Relaxed structures from a DFT study of Fe on Ga's site at the Ga core of the perfect 60° dislocation in GaAs (F-43m)

They can include metastable forms and reference structures, such as a clean host or a free molecule. Learned potentials proposed many of the starting structures, and made any amorphous part.

The defect in the dipole's cell (As288FeGa287, charge -1, net moment 4 μB), relaxed in r2SCAN:
576
Lattice="18.9511 -19.7375 -0.8986 22.6495 19.7375 0.508 0 0 16.0337" pbc="T T T"
As 24.801 -0.445 -0.201
As 23.011 -3.713 0.02
Ga 18.334 -2.88 0.003
Ga 25.315 -2.87 0.027
Ga 23.177 -6.173 0.146
As 16.098 -3.756 0.089
As 20.648 -16.86 0.207
Ga 23.027 -16.025 0.206
As 23.191 -13.557 0.236
As 25.609 -10.27 0.234
Ga 20.925 -9.454 0.224
As 20.871 -6.994 0.166
As 27.959 -6.911 0.212
Ga 16.264 -6.197 0.225
As 30.337 -3.42 0.201
Ga 16.117 -16.038 0.263
As 16.274 -13.583 0.323
Ga 25.555 -12.762 0.254
Ga 18.577 -12.743 0.264
As 18.622 -10.287 0.266
Ga 27.954 -9.43 0.275
Ga 30.301 -5.974 0.279
Ga 14.062 -9.488 0.384
As 14.009 -7.063 0.389
Ga 11.643 -3.021 0.417
As 11.137 -0.646 0.389
As 11.779 -10.3 0.507
Ga 32.879 -2.72 0.495
Ga 9.472 -6.376 0.618
As 7.161 -7.059 0.721
As 9.47 -3.992 0.744
As 40.43 -0.437 0.66
As 33.494 -0.301 0.73
Ga 35.903 0.446 0.688
As 36.456 2.87 0.828
Ga 5.171 -2.859 0.874
Ga 1.2 0.441 1.045
Ga 32.066 3.947 0.986
As 32.114 6.342 1.045
Ga 34.425 7.028 0.955
As 5.711 -0.442 1.072
Ga 8.136 0.33 1.069
As 8.824 2.745 1.14
As 29.83 3.054 1.087
Ga 27.597 7.031 1.179
As 27.528 9.464 1.242
Ga 29.812 10.268 1.151
Ga 11.357 3.453 1.269
As 11.316 6.006 1.254
Ga 13.652 6.928 1.332
As 13.658 9.451 1.28
Ga 22.979 10.276 1.348
Ga 25.335 13.583 1.336
Ga 25.441 3.727 1.416
As 18.407 6.153 1.413
As 25.328 6.178 1.352
Ga 20.716 6.98 1.407
As 20.672 9.442 1.378
Ga 16.004 10.276 1.352
As 23.03 12.735 1.379
As 16.064 12.764 1.356
Ga 18.426 13.559 1.397
As 25.505 16.037 1.417
As 16.252 2.836 1.469
As 23.201 2.859 1.522
Ga 18.556 3.687 1.499
As 18.623 16.023 1.457
Ga 20.997 16.864 1.464
As 14.444 -0.544 1.551
Ga 16.673 0.387 1.675
As 21.354 -0.442 1.766
As 28.276 -0.352 1.808
Ga 23.609 0.42 1.753
As 19.517 -3.718 2.03
Ga 21.792 -2.882 1.994
As 26.604 -3.654 2.073
Ga 14.931 -2.931 2.075
Ga 28.947 -2.753 2.136
Ga 30.267 0.928 2.108
Ga 19.537 -16.024 2.219
Ga 22.04 -12.733 2.241
As 22.093 -10.268 2.23
Ga 24.423 -9.45 2.228
As 17.418 -7.016 2.229
As 24.388 -6.976 2.166
Ga 19.696 -6.172 2.162
Ga 26.715 -6.13 2.193
As 17.202 -16.883 2.252
As 19.711 -13.565 2.26
Ga 15.176 -12.733 2.341
As 29.119 -10.312 2.298
Ga 17.48 -9.462 2.275
As 31.476 -6.878 2.314
As 15.197 -10.298 2.372
Ga 12.868 -6.269 2.411
As 12.749 -3.855 2.4
Ga 10.634 -9.529 2.533
Ga 33.855 -6.114 2.456
As 34.017 -3.63 2.504
As 10.612 -7.128 2.595
Ga 36.454 -2.859 2.568
Ga 6.074 -6.214 2.748
As 36.973 -0.429 2.678
Ga 39.354 0.42 2.672
Ga 8.46 -3.098 2.791
Ga 32.566 0.715 2.797
Ga 35.442 3.786 2.848
As 6.158 -3.781 2.853
As 35.535 6.208 2.936
As 2.274 -0.416 3.043
As 33.152 3.081 2.952
As 9.047 -0.73 3.096
Ga 4.651 0.436 3.074
As 5.208 2.864 3.106
Ga 7.655 3.622 3.139
Ga 28.771 3.881 3.124
Ga 30.989 7.102 3.074
As 30.961 9.507 3.137
As 7.761 6.115 3.164
As 28.714 6.294 3.204
Ga 10.14 6.896 3.237
As 12.667 2.707 3.312
As 24.116 9.451 3.345
Ga 12.489 10.328 3.264
Ga 26.403 10.288 3.26
As 26.428 12.729 3.32
Ga 13.144 0.235 3.433
As 26.596 2.914 3.436
Ga 14.987 3.638 3.429
As 14.879 6.126 3.36
As 21.887 6.159 3.416
Ga 17.208 6.968 3.403
Ga 24.173 7 3.353
As 17.181 9.446 3.365
Ga 19.512 10.263 3.382
As 19.573 12.729 3.398
Ga 21.903 13.562 3.392
Ga 24.434 16.887 3.437
As 19.76 2.859 3.533
Ga 22.035 3.702 3.505
As 22.099 16.021 3.458
As 17.895 -0.446 3.729
Ga 20.155 0.411 3.727
Ga 27.042 0.502 3.749
As 24.82 -0.43 3.8
As 23.014 -3.707 4.028
Ga 18.334 -2.88 4.012
Ga 25.32 -2.864 4.033
As 16.098 -3.755 4.097
As 20.65 -16.861 4.214
Ga 23.028 -16.025 4.213
As 23.192 -13.557 4.244
As 25.608 -10.271 4.242
Ga 20.927 -9.452 4.232
As 20.873 -6.991 4.174
As 27.959 -6.914 4.221
Ga 16.265 -6.196 4.233
Ga 23.18 -6.169 4.154
As 30.339 -3.427 4.209
Ga 16.119 -16.037 4.268
As 16.276 -13.583 4.33
Ga 25.555 -12.762 4.262
Ga 18.579 -12.742 4.272
As 18.623 -10.286 4.275
Ga 27.955 -9.433 4.284
Ga 30.302 -5.98 4.288
Ga 14.066 -9.484 4.392
As 14.01 -7.061 4.398
Ga 11.643 -3.021 4.425
As 11.136 -0.646 4.397
As 11.783 -10.293 4.515
Ga 32.885 -2.733 4.506
Ga 9.473 -6.374 4.627
As 7.161 -7.055 4.729
As 40.431 -0.437 4.667
As 33.524 -0.319 4.749
Ga 35.925 0.443 4.699
As 9.47 -3.991 4.753
As 36.457 2.87 4.83
Ga 5.17 -2.86 4.882
Ga 32.134 3.962 4.995
Ga 34.439 7.037 4.962
As 5.709 -0.442 5.081
Ga 8.135 0.33 5.078
Ga 1.201 0.44 5.053
As 8.823 2.745 5.149
As 29.897 3.104 5.13
As 32.128 6.352 5.058
Ga 27.569 7.065 5.228
Ga 29.814 10.273 5.164
Ga 11.357 3.453 5.278
As 11.316 6.006 5.263
Ga 13.652 6.928 5.34
As 13.658 9.45 5.289
As 27.523 9.487 5.256
Ga 25.335 13.582 5.341
Ga 25.447 3.739 5.43
As 18.407 6.154 5.422
As 25.316 6.185 5.362
Ga 20.716 6.981 5.415
As 20.671 9.443 5.386
Ga 16.004 10.275 5.361
Ga 22.979 10.277 5.357
As 23.029 12.735 5.387
As 16.065 12.763 5.365
Ga 18.427 13.558 5.406
As 25.504 16.037 5.424
As 16.249 2.837 5.479
As 23.209 2.861 5.525
Ga 18.552 3.687 5.51
As 18.624 16.022 5.465
Ga 20.999 16.863 5.472
As 14.443 -0.543 5.56
Ga 16.672 0.387 5.685
As 21.364 -0.438 5.773
As 28.273 -0.349 5.814
Ga 23.622 0.424 5.761
As 19.519 -3.715 6.038
Ga 21.795 -2.878 6.003
As 26.606 -3.65 6.081
Ga 14.931 -2.93 6.084
Ga 28.952 -2.756 6.143
Ga 30.275 0.912 6.077
Ga 19.541 -16.023 6.225
Ga 22.041 -12.732 6.249
As 22.094 -10.266 6.239
Ga 24.424 -9.448 6.236
As 17.421 -7.013 6.237
As 24.39 -6.973 6.175
Ga 19.698 -6.17 6.171
Ga 26.717 -6.128 6.201
As 17.208 -16.883 6.256
As 19.712 -13.563 6.268
Ga 15.181 -12.731 6.349
As 29.119 -10.313 6.307
Ga 17.483 -9.46 6.284
As 31.477 -6.88 6.324
As 15.2 -10.296 6.381
Ga 12.869 -6.267 6.42
As 12.749 -3.853 6.409
Ga 10.637 -9.526 6.543
Ga 33.857 -6.119 6.466
As 34.019 -3.637 6.516
As 10.613 -7.126 6.604
Ga 36.456 -2.861 6.577
As 36.983 -0.432 6.691
Ga 39.361 0.42 6.683
Ga 6.075 -6.212 6.758
Ga 8.46 -3.097 6.799
Ga 32.579 0.73 6.786
As 6.158 -3.779 6.861
Ga 35.466 3.788 6.859
As 35.541 6.211 6.944
As 33.177 3.087 6.968
As 9.048 -0.728 7.104
As 2.272 -0.417 7.053
Ga 4.65 0.436 7.083
As 5.206 2.864 7.115
Ga 7.654 3.622 7.148
Ga 28.762 3.901 7.143
Ga 30.996 7.109 7.087
As 30.964 9.512 7.147
As 7.761 6.115 7.173
As 28.716 6.309 7.222
Ga 10.14 6.895 7.246
As 12.667 2.707 7.322
Ga 12.489 10.327 7.273
Ga 26.396 10.302 7.276
As 26.426 12.739 7.331
Ga 13.144 0.235 7.442
As 26.598 2.918 7.445
Ga 14.987 3.639 7.439
As 14.879 6.126 7.369
As 21.884 6.16 7.426
Ga 17.209 6.968 7.413
Ga 24.167 7.003 7.371
As 17.181 9.446 7.375
As 24.114 9.453 7.355
Ga 19.513 10.264 7.392
As 19.573 12.73 7.408
Ga 21.904 13.562 7.402
Ga 24.434 16.886 7.446
As 19.764 2.86 7.539
Ga 22.04 3.703 7.513
As 22.099 16.022 7.467
As 17.898 -0.444 7.736
Ga 20.159 0.413 7.734
As 24.83 -0.425 7.811
Ga 27.055 0.507 7.773
As 23.018 -3.703 8.037
Ga 18.336 -2.878 8.02
Ga 25.325 -2.86 8.043
As 16.1 -3.753 8.106
As 20.647 -16.86 8.224
Ga 23.026 -16.024 8.223
Ga 20.929 -9.449 8.241
As 20.876 -6.989 8.183
As 27.96 -6.912 8.23
Ga 16.267 -6.194 8.241
Ga 23.182 -6.166 8.163
As 30.339 -3.423 8.219
Ga 16.135 -16.036 8.274
As 16.28 -13.581 8.339
As 23.191 -13.556 8.253
Ga 25.555 -12.762 8.271
Ga 18.582 -12.74 8.28
As 18.625 -10.284 8.283
As 25.609 -10.27 8.251
Ga 27.955 -9.431 8.292
Ga 30.302 -5.978 8.297
Ga 14.068 -9.482 8.401
As 14.012 -7.059 8.406
Ga 11.644 -3.02 8.434
As 11.136 -0.644 8.406
As 11.786 -10.29 8.524
Ga 32.884 -2.73 8.512
Ga 9.473 -6.373 8.636
As 7.162 -7.054 8.738
As 40.429 -0.436 8.682
As 33.512 -0.314 8.748
Ga 35.92 0.442 8.704
As 9.47 -3.989 8.761
As 36.48 2.865 8.835
Ga 5.171 -2.859 8.891
Ga 32.143 3.969 9.003
Ga 34.444 7.04 8.971
As 5.71 -0.441 9.089
Ga 8.135 0.33 9.086
Ga 1.2 0.441 9.064
As 29.907 3.109 9.115
As 32.133 6.358 9.068
As 8.823 2.745 9.157
Ga 27.565 7.076 9.249
Ga 29.816 10.274 9.177
Ga 11.357 3.453 9.287
As 11.316 6.006 9.272
Ga 13.653 6.928 9.349
As 13.658 9.451 9.298
As 27.521 9.496 9.265
Ga 25.448 3.741 9.449
As 18.408 6.154 9.431
As 25.316 6.187 9.373
Ga 20.717 6.98 9.428
As 20.672 9.443 9.396
Ga 16.004 10.275 9.371
Ga 22.979 10.277 9.37
As 23.03 12.735 9.397
As 16.065 12.763 9.376
Ga 18.427 13.559 9.416
Ga 25.335 13.583 9.355
As 25.504 16.037 9.435
As 16.253 2.837 9.487
As 23.21 2.863 9.533
Ga 18.558 3.687 9.52
As 18.623 16.023 9.477
Ga 20.998 16.864 9.482
As 14.445 -0.542 9.567
Ga 16.674 0.388 9.692
As 21.366 -0.436 9.78
As 28.284 -0.331 9.841
Ga 23.624 0.425 9.772
As 19.521 -3.714 10.047
Ga 21.796 -2.877 10.011
As 26.61 -3.642 10.091
Ga 14.931 -2.929 10.092
Ga 19.538 -16.023 10.238
As 22.095 -10.265 10.247
Ga 24.425 -9.446 10.245
As 17.422 -7.012 10.246
As 24.392 -6.97 10.183
Ga 19.699 -6.168 10.179
Ga 26.719 -6.122 10.21
Ga 28.955 -2.743 10.155
Ga 30.27 0.95 10.161
As 17.202 -16.882 10.273
As 19.711 -13.563 10.278
Ga 22.041 -12.731 10.258
As 29.119 -10.311 10.316
Ga 17.485 -9.458 10.292
As 31.476 -6.877 10.333
Ga 15.184 -12.728 10.358
As 15.202 -10.293 10.389
Ga 12.869 -6.266 10.428
As 12.749 -3.853 10.417
Ga 33.855 -6.113 10.476
As 34.015 -3.629 10.527
Ga 10.637 -9.525 10.552
As 10.614 -7.125 10.613
Ga 36.452 -2.857 10.587
As 36.966 -0.427 10.707
Ga 39.349 0.422 10.694
Ga 6.075 -6.212 10.768
Ga 8.46 -3.097 10.808
Ga 32.586 0.738 10.791
As 6.158 -3.779 10.87
Ga 35.49 3.792 10.857
As 33.211 3.087 10.956
As 35.546 6.214 10.953
As 9.048 -0.729 11.113
As 2.273 -0.416 11.062
Ga 4.651 0.436 11.092
As 5.206 2.865 11.123
Ga 28.758 3.916 11.115
Ga 30.995 7.105 11.101
Ga 7.654 3.622 11.156
As 7.761 6.116 11.181
As 28.711 6.321 11.235
As 30.965 9.511 11.158
As 12.667 2.707 11.329
Ga 10.14 6.896 11.255
Ga 12.488 10.329 11.281
Ga 26.401 10.295 11.295
As 26.427 12.734 11.342
Ga 13.145 0.235 11.45
Ga 14.988 3.639 11.447
As 14.879 6.126 11.377
As 21.889 6.159 11.437
Ga 17.209 6.968 11.421
Ga 24.175 6.999 11.391
As 17.181 9.446 11.383
As 24.117 9.451 11.366
Ga 19.513 10.263 11.401
As 19.574 12.729 11.417
Ga 21.904 13.563 11.411
As 19.771 2.861 11.55
As 26.602 2.923 11.458
Ga 22.05 3.702 11.53
As 22.099 16.022 11.476
Ga 24.434 16.887 11.455
As 17.898 -0.443 11.744
Ga 20.159 0.413 11.742
As 24.824 -0.421 11.822
Ga 27.049 0.511 11.792
As 23.018 -3.702 12.045
Ga 18.335 -2.878 12.028
As 16.1 -3.753 12.114
Ga 25.324 -2.855 12.052
As 20.648 -16.86 12.234
Ga 23.027 -16.024 12.232
Ga 20.928 -9.45 12.249
As 20.875 -6.989 12.192
As 27.96 -6.91 12.238
Ga 16.266 -6.195 12.25
Ga 23.182 -6.165 12.172
As 30.337 -3.418 12.23
Ga 16.12 -16.037 12.292
As 16.276 -13.582 12.349
As 23.191 -13.556 12.262
Ga 25.555 -12.761 12.279
Ga 18.579 -12.741 12.29
As 18.624 -10.285 12.292
As 25.609 -10.269 12.259
Ga 27.955 -9.43 12.301
Ga 30.3 -5.974 12.307
Ga 14.067 -9.483 12.409
As 14.011 -7.06 12.414
Ga 11.644 -3.02 12.442
As 11.137 -0.644 12.413
As 11.785 -10.293 12.531
Ga 32.877 -2.718 12.524
Ga 9.474 -6.374 12.645
As 7.162 -7.054 12.747
As 40.428 -0.436 12.687
Ga 35.897 0.447 12.722
As 9.471 -3.99 12.77
As 33.483 -0.298 12.773
Ga 5.171 -2.859 12.9
As 36.458 2.87 12.858
As 29.939 3.095 13.032
Ga 32.16 3.95 12.983
Ga 34.434 7.037 12.978
As 5.71 -0.441 13.098
Ga 8.135 0.33 13.095
Ga 1.199 0.441 13.071
As 32.128 6.345 13.08
As 8.823 2.745 13.166
Ga 29.814 10.274 13.186
Ga 11.357 3.453 13.294
As 11.316 6.006 13.28
Ga 27.598 7.051 13.303
As 13.658 9.451 13.306
As 27.528 9.478 13.279
As 18.408 6.153 13.439
As 25.331 6.184 13.387
Ga 13.652 6.928 13.357
Ga 20.717 6.98 13.435
As 20.672 9.442 13.404
Ga 16.004 10.276 13.378
Ga 22.98 10.276 13.378
As 23.03 12.735 13.405
As 16.065 12.764 13.383
Ga 18.426 13.559 13.424
Ga 25.335 13.583 13.363
As 25.505 16.037 13.443
As 16.252 2.837 13.494
As 23.232 2.867 13.547
Ga 18.556 3.687 13.526
Ga 25.487 3.738 13.49
As 18.622 16.023 13.484
Ga 20.997 16.864 13.49
As 14.445 -0.543 13.576
Ga 16.674 0.387 13.7
As 21.362 -0.437 13.788
Ga 23.619 0.427 13.782
As 28.265 -0.321 13.859
Ga 21.795 -2.877 14.019
As 19.519 -3.715 14.055
As 26.61 -3.639 14.099
Ga 14.931 -2.93 14.1
Ga 19.537 -16.023 14.246
As 24.392 -6.97 14.192
Ga 19.697 -6.17 14.187
Ga 26.719 -6.12 14.218
Ga 28.952 -2.727 14.162
Ga 30.208 1.033 14.199
As 17.202 -16.883 14.281
As 19.711 -13.564 14.286
Ga 22.04 -12.732 14.266
As 22.095 -10.266 14.256
As 29.119 -10.311 14.324
Ga 17.481 -9.46 14.301
Ga 24.425 -9.446 14.253
As 17.42 -7.014 14.254
As 31.476 -6.877 14.34
Ga 15.176 -12.731 14.367
As 15.198 -10.296 14.398
Ga 12.869 -6.267 14.437
As 12.749 -3.854 14.425
Ga 33.855 -6.112 14.482
As 34.014 -3.629 14.532
Ga 10.636 -9.528 14.559
As 10.614 -7.128 14.621
Ga 36.451 -2.857 14.594
As 36.97 -0.428 14.709
Ga 39.351 0.421 14.7
Ga 6.075 -6.213 14.776
Ga 8.46 -3.098 14.816
Ga 32.531 0.756 14.815
As 6.159 -3.78 14.878
Ga 35.449 3.792 14.881
As 33.159 3.1 14.993
As 35.536 6.213 14.962
As 9.049 -0.729 15.121
As 2.273 -0.416 15.069
Ga 4.651 0.436 15.1
As 5.207 2.864 15.132
Fe 28.82 3.765 15.062
Ga 30.957 7.099 15.102
Ga 7.654 3.622 15.164
As 7.761 6.115 15.189
As 28.743 6.17 15.232
As 30.967 9.506 15.162
As 12.667 2.707 15.338
Ga 10.14 6.896 15.263
Ga 12.488 10.329 15.289
Ga 26.403 10.295 15.296
As 26.428 12.734 15.35
As 14.879 6.125 15.385
As 21.887 6.158 15.443
Ga 17.209 6.968 15.429
Ga 24.173 6.997 15.39
As 17.181 9.446 15.391
As 24.118 9.45 15.373
Ga 19.512 10.263 15.408
As 19.573 12.729 15.424
Ga 21.904 13.562 15.419
Ga 13.144 0.234 15.458
As 26.64 2.92 15.499
Ga 14.988 3.638 15.455
Ga 22.046 3.7 15.528
As 22.099 16.021 15.483
Ga 24.434 16.887 15.463
As 19.767 2.859 15.555
As 17.896 -0.445 15.753
Ga 20.156 0.411 15.75
Ga 27.009 0.507 15.795
